At the r2SCAN level, a Ga atom (bonded to 5 O; to 4 O without the defect; 3.64 Å from the defect) at an O vacancy holding one H (charge -1; as H on metal; the missing O was bonded to 3 Ga; nearest metals Ga at 1.4 Å, Ga at 1.5 Å, Ga at 2.6 Å, Ga at 2.8 Å and Ga at 3.4 Å) in amorphous-phase Ga2O3 (remark: not checked against measurements; a learned potential made the glass; the structure isn't a minimum in HSE06; metals trap two of the electrons; without the cell's charged background, about 0.2 eV higher per unit of positive charge; with the core hole its sign may differ) shows an initial-state ΔBE(Ga 1s) vs. the Ga mean in the defect-free film of -0.47 eV and a Ga 1s BE shift (initial state only, same atom, defective minus pristine) of -0.32 eV.
At the r2SCAN level, a Ga atom (bonded to 4 O; 2.68 Å from the defect) at an O vacancy holding one H (charge +1; as H on metal; the missing O was bonded to 2 Ga and 1 Zn; nearest metals Ga at 1.8 Å, Ga at 2.7 Å, Zn at 3.0 Å, Zn at 3.5 Å and Ga at 3.6 Å) in a-Ga-Zn-O (cation ratio Ga:Zn = 1:1) (remark: not checked against measurements; a learned potential made the glass; without the cell's charged background, about 0.2 eV higher per unit of positive charge; with the core hole its sign may differ) shows an initial-state ΔBE(Ga 1s) vs. the Ga mean in the defect-free film of 0.82 eV and a Ga 1s BE shift (initial state only, same atom, defective minus pristine) of 0.57 eV.
At the r2SCAN level, a Ga atom (bonded to 5 O; 3.39 Å from the defect) at an O vacancy (charge 0; the missing O was bonded to 1 In and 2 Ga; nearest metals Ga at 1.5 Å, In at 1.9 Å, Ga at 2.2 Å, Ga at 3.4 Å and Ga at 3.5 Å) in In-Ga-Zn oxide (amorphous, 3:2:1 metal atomic ratio) (remark: not checked against measurements; a learned potential made the glass; with the core hole its sign may differ) shows an initial-state ΔBE(Ga 1s) vs. the Ga mean in the defect-free film of 0.13 eV and a Ga 1s BE shift (initial state only, same atom, defective minus pristine) of 0.03 eV.
At the r2SCAN level, a Ga atom (bonded to 4 O; 3.96 Å from the defect) at an O vacancy (charge 0; the missing O was bonded to 3 Ga; nearest metals Ga at 1.4 Å, Ga at 1.6 Å, Ga at 2.0 Å, Ga at 2.8 Å and Zn at 3.1 Å) in a-Ga-Zn-O (cation ratio Ga:Zn = 5:1) (remark: not checked against measurements; a learned potential made the glass; with the core hole its sign may differ) shows an initial-state ΔBE(Ga 1s) vs. the Ga mean in the defect-free film of 0.25 eV and a Ga 1s BE shift (initial state only, same atom, defective minus pristine) of 0.03 eV.